Simulation summary

Compound, Space group, Case, Method, "Near-Fermi-level density of states (DOS, window half-width ≈ 0.4 eV) [states/eV per atom]"
La₁₀Ge₃As₃, P31m, "V(La)⁰ center (next to 3 As, 3 Ge and 8 La), 48-atom supercell", HSE06 hybrid DFT, 0.738